DFT results

Zr3TiWSi3 in P-6c2, Hf(Zr) center, 1 of 12 replaced / r²SCAN / unit-cell parameter a 7.753 Å / c lattice constant 5.279 Å / average of the 15 shortest interatomic distances from the doping site 3.105 Å / volume change per atom -0.243 %
Ti6Sn2O in P-3m1, O(i) (q = 0) center, 27-site supercell, all Δμ = 0 relative to the elemental phases / r²SCAN / ΔEf -3.31 eV
ordered Sr0.5Ca0.5Mg3 in P4/mmm / PET-OMat-S (machine-learned potential) / B0 29 GPa
HfTa2NbN4 in P3m1 / PBEsol (remark: without LO-TO splitting) / ω_max(Γ) 664 cm⁻¹
In2Ga3AlAs6 in P2, neutral In vacancy, 24-atom cell, from the pure elements / HSE06 (remark: doubtful: it includes the strain energy of another functional's geometry) / ΔEf 4.10 eV
Heusler FeCo2Ge in Fm-3m / r2SCAN+rVV10 / electronic density of states near the Fermi level (within about 0.4 eV) 0.237 states/eV per atom / spin polarization P close to the Fermi level 26.13 % / maximum atom-resolved spin moment 3.142 Bohr magnetons
NaAlP2Se6, As(P) center in a sheet, 7.14% As doping / r2SCAN+rVV10 / E_vac − E_CBM 4.06 eV
stishovite (SiO2) in P42/mnm, vanadium dopant on a Si site, 1 of 16 replaced / HSE06 / unit-cell parameter a 4.196 Å / c lattice constant 2.681 Å / average of the 6 shortest interatomic distances from the doping site 1.873 Å / volume change per atom 1.492 %
CuInSi2O6 in R3, B(Si) center (site 1 of 2), 1 of 8 replaced / rMS-RPBEl (remark: doubtful: it includes the strain energy of another functional's geometry) / substitution energy 2.66 eV
ordered BaSe0.25Te0.75 in Pmmm, V(Ba) (q = 0) center (site 3 of 3), 32-site supercell, all Δμ = 0 relative to the elemental phases / r²SCAN / ΔEf 6.87 eV
In5N2As2Sb in Cm, (010) slab, film 8.0 angstroms in thickness / PBEsol / theoretical minimum vertical band gap 0.597 eV
ZrNbSn in I4/mmm, Pb substituting for Sn, 1 in 10 / HSE06 / electronic density of states near the Fermi level (within about 0.4 eV) 0.453 states/eV per atom
LaPdSi in P213 / HSE06 / electronic density of states near the Fermi level (within about 0.4 eV) 0.417 states/eV per atom / isotropic shear modulus μ (Hill approximation) 28.39 GPa / Hill Young's modulus EH 77.45 GPa / elastic stiffness constant C11 119.1 GPa / elastic stiffness constant C12 83.06 GPa / elastic stiffness constant C44 38.49 GPa
ScIrGa2 in Cmcm, (110) slab, film 3.8 angstroms in thickness / rev-vdW-DF2 (remark: doubtful) / electronic density of states near the Fermi level (within about 0.2 eV) 0.527 states/eV per atom
YWO4 in Cmmm, (010) slab, film 10.3 angstroms in thickness / r²SCAN / electronic density of states near the Fermi level (within about 0.2 eV) 0.443 states/eV per atom
portlandite (CaH2O2), Ca(i) (q = 0) center, periodic cell with 70 atoms / r²SCAN (remark: doubtful: the moment doesn't fit the electron count, so bands are partly filled on this k-mesh) / total spin magnetic moment of the cell 0.924 Bohr magnetons / maximum atom-resolved spin moment 0.104 Bohr magnetons